Hf-Ru-Rh compound Hf5RuRh4 (P4/mmm); DFT-r2SCAN; minimum Hf–Ru interatomic distance 2.80 Å; minimum Hf–Rh interatomic distance 2.81 Å